- gaseous GaH(OMe), name: hydrido(methoxo)gallium: binary-encounter-Bethe (BEB) theory on G0W0 levels//ωB97X-D3(BJ) (remark: this method missed its lab check) maximum total ionisation cross section by electron impact 8.67 Å²
- gaseous CF2ClBr, name: bromochlorodifluoromethane: binary-encounter-Bethe (BEB) theory on G0W0 levels//ωB97X-D3(BJ) (remark: this method missed its lab check) maximum total ionisation cross section by electron impact 10.7 Å²
- gaseous GaCl(NH2), name: amidochlorogallium: binary-encounter-Bethe (BEB) theory on G0W0 levels//ωB97X-D3(BJ) (remark: this method missed its lab check) maximum total ionisation cross section by electron impact 9.35 Å²
- gaseous AlMe(NiPr2), name: (diisopropylamido)(methyl)aluminium: binary-encounter-Bethe (BEB) theory on G0W0 levels//ωB97X-D3(BJ) (remark: this method missed its lab check) maximum total ionisation cross section by electron impact 27.2 Å²
- gaseous cyclohexene: binary-encounter-Bethe (BEB) theory on G0W0 levels//ωB97X-D3(BJ) (remark: this method missed its lab check) maximum total ionisation cross section by electron impact 16.3 Å²
- gaseous BOI, name: iodooxoboron: binary-encounter-Bethe (BEB) theory on Hartree-Fock orbitals with an ωB97M-V threshold (remark: this method missed its lab check) maximum total ionisation cross section by electron impact 7.33 Å²
- gaseous BCl2(OMe), name: dichloro(methoxy)borane: binary-encounter-Bethe (BEB) theory on G0W0 levels//ωB97X-D3(BJ) (remark: this method missed its lab check) maximum total ionisation cross section by electron impact 12.7 Å²
- gaseous OF, name: oxygen monofluoride: binary-encounter-Bethe (BEB) theory on G0W0 levels//ωB97X-D3(BJ) (remark: this method missed its lab check) maximum total ionisation cross section by electron impact 2.80 Å²
- gaseous SiF2ClBr, name: bromochlorodifluorosilane: binary-encounter-Bethe (BEB) theory on Hartree-Fock orbitals with an ωB97M-V threshold (remark: this method missed its lab check) maximum total ionisation cross section by electron impact 10.1 Å²
- gaseous InMe(SiH3), name: methyl(silyl)indium: binary-encounter-Bethe (BEB) theory on Hartree-Fock orbitals with an ωB97M-V threshold (remark: this method missed its lab check) maximum total ionisation cross section by electron impact 12.1 Å²
- gaseous SiF2I, name: difluoroiodosilyl radical: binary-encounter-Bethe (BEB) theory on G0W0 levels//ωB97X-D3(BJ) (remark: this method missed its lab check) maximum total ionisation cross section by electron impact 9.81 Å²
- gaseous BMe2(NMe3), name: dimethyl(trimethylamine)boron: binary-encounter-Bethe (BEB) theory on Hartree-Fock orbitals with an ωB97M-V threshold (remark: this method missed its lab check) maximum total ionisation cross section by electron impact 19.4 Å²
- gaseous SnMe3(NEt2), name: (diethylamido)trimethyltin: binary-encounter-Bethe (BEB) theory on G0W0 levels//ωB97X-D3(BJ) (remark: this method missed its lab check) maximum total ionisation cross section by electron impact 28.8 Å²
- gaseous Ni(OH)(Me-amd), name: (N,N'-dimethylacetamidinato)(hydroxo)nickel: binary-encounter-Bethe (BEB) theory on G0W0 levels//ωB97X-D3(BJ) (remark: not checked against measurements) maximum total ionisation cross section by electron impact 20.7 Å², energy of the electron-impact ionisation cross-section maximum 86 eV
- gaseous Hf(NH2)(NMe2)3, name: amidotris(dimethylamido)hafnium: binary-encounter-Bethe (BEB) theory on G0W0 levels//ωB97X-D3(BJ) (remark: not checked against measurements) maximum total ionisation cross section by electron impact 34.8 Å², energy of the electron-impact ionisation cross-section maximum 72 eV
- gaseous Cu(hfac)2, name: bis(hexafluoroacetylacetonato)copper: binary-encounter-Bethe (BEB) theory on G0W0 levels//ωB97X-D3(BJ) (remark: not checked against measurements) maximum total ionisation cross section by electron impact 38.2 Å², energy of the electron-impact ionisation cross-section maximum 111 eV